Computed values

| compound | symmetry | system | functional | remark | result |
|---|---|---|---|---|---|
| cubic O3Y2 | - | substitutional scandium impurity at the yttrium site, at the Y site with 6 O neighbors (average distance 2.28 Å), spin moment 0 μB in the 0 charge state and 1 μB in the -1 charge state | DD-r²SCAN | - | mass-weighted displacement ΔQ between the charge states (0/-1) 2.85 amu^½ Å; largest displacement of an atom between the charge states (0/-1) 0.14 Å |
| zircon-type HfO4Si | - | substitutional copper impurity at the hafnium site, charge -2, spin 1/2, about C2v symmetry, nucleus: Si with 4 O at 1.61 to 1.64 Å, 3.58 Å from the atom with the most spin, mean of 2 alike | HSE | the isotropic part lacks core polarization | isotropic ²⁹Si hyperfine coupling a -6.32 MHz; axial ²⁹Si hyperfine coupling b (A∥ = a + 2b) -0.94 MHz |
| reaction Mo(CH2CHCH2)Cp(CO)2* → Mo(CH2CCH2)Cp(CO)2* + H* on Mo(321) precovered with 10.8 O per nm² | - | surface cell area 1.67 nm² | optB88-vdW//rev-vdW-DF2 | the same calculation in rev-vdW-DF2 missed its lab check on clean surfaces' barriers; an adsorbed state may be short-lived; it may split as it lands | activation barrier from the adsorbed reactant 1.32 eV |
| monoclinic Ga2O3 | - | tin–vacancy complex (Sn_Ga–V_O), on a 6-coordinated Ga (⟨Ga–O⟩ = 2.00 Å) and a 4-coordinated O (⟨O–Ga⟩ = 2.01 Å), M = 1 μB (q = +2) and 0 μB (q = +1), metastable structure at q = +2, +1 | HSE | one charge is never the lowest (negative U); the pair isn't bound at some charges; such values missed their lab check | relaxation energy (charge +2, from the geometry of charge +1) 1.31 eV; Huang Rhys factor (charge +2, from the geometry of charge +1) 50; effective phonon energy (charge +2, along the +2/+1 configuration coordinate) 22 meV; relaxation energy (charge +1, from the geometry of charge +2) 1.15 eV; Huang Rhys factor (charge +1, from the geometry of charge +2) 44; effective phonon energy (charge +1, along the +2/+1 configuration coordinate) 22 meV |
| hexagonal La2O3 | P-3m1 | germanium–germanium complex (Ge_La–Ge_La), charge +1, spin 1/2, about C1 symmetry, nucleus: La with 7 O at 2.34 to 2.76 Å, 3.44 Å from the atom with the most spin, mean of 2 alike | r²SCAN on HSE06 geometries | this charge is never the stable one; the isotropic part lacks core polarization | isotropic ¹³⁹La hyperfine coupling a 18.6 MHz; axial ¹³⁹La hyperfine coupling b (A∥ = a + 2b) 2.04 MHz |
| SiH2Cl2* → SiH2Cl* + Cl* on the Ni-terminated (100) surface of δ-Ni2Si (b < a < c setting) with 2.9 CH2CHCH2/nm² preadsorbed | - | surface cell area 1.05 nm² | RPBE//rev-vdW-DF2 | not checked against measurements; the layer rearranges into a higher form than its reference, and a lower one may exist | reaction energy (each species adsorbed separately) -0.02 eV |
| a-InGaO (In:Ga = 2:1) | - | In atom (bonded to 5 O; 3.83 Å from the defect) at interstitial H (charge -1; as a hydroxyl; nearest metals In at 2.1 Å, In at 2.4 Å, In at 2.4 Å, In at 2.7 Å and In at 2.8 Å) | r²SCAN | such values missed their lab check, which had only other elements; a learned potential made the glass; the structure isn't a minimum in HSE06; it may ionize in a larger cell; metals trap two of the electrons, and in HSE06 such forms are almost never as stable as charge +1; the sign means little, as η is near 1 | quadrupole coupling C_Q of ¹¹⁵In 166 MHz; field-gradient asymmetry η 0.90 |
| alpha-Al2O3 | - | chlorine–germanium complex (Cl_O–Ge_Al), charge +1, spin 1/2, about C1 symmetry, nucleus: O with 3 Al at 1.83 to 1.97 Å and 1 Ge at 2.01 Å, 2.01 Å from the atom with the most spin | r²SCAN on HSE06 geometries | this charge is never the stable one | quadrupole coupling eQVzz/h of ¹⁷O 2.47 MHz; net spin on the atom (in its Voronoi cell) 0.131 electrons |
| clean (111) surface of platinum | - | C atom (bonded to 3 H and C) of intact adsorbed EtOH, surface coverage 0.94 nm⁻² | r²SCAN on r²SCAN+rVV10 geometries | - | Bader charge of C (ground state) 0.01 e; Bader charge of C (with the core hole, counting its charge) -1.12 e; adsorbate's gain of Bader electrons with the core hole (which overstates the charge transfer) 0.29 |
| (-111) surface of HfF4 | - | reaction Hf* + 4 F* → Hf vacancy + HfF4(g) at a top Hf atom (originally bonded to 6 F), 1.78 nm² surface cell | RPBE//r²SCAN+rVV10 | not checked against measurements | desorption energy of the etch product 1.16 eV |
| initially clean β-Si3N4(10-10) with 0.8 N/nm² replaced by Br (3 Br per N) | - | reaction N(surface) + 3 HBr(g) → 3 Br(surface) + NH3(g), 1.32 nm² surface cell | r²SCAN+rVV10 | not checked against measurements; a rebuilt layer, which a real surface needn't reach | mean reaction energy (from zero up to this coverage) -7.11 eV |
| zinc-blende InP | F-43m | Be on In's site next to Si on In's site, charge 0, Cs symmetry, local vibrational mode: the 3rd highest of 12 found about its light atoms | PBEsol at r²SCAN's lattice | further local modes may be missing; the cell may be too small | harmonic wavenumber (64-site cell, one k-point) 399 cm-1 |